Calculated properties

BaAg2P4 (Fddd) / r2SCAN+rVV10 / formation energy -0.4 eV/atom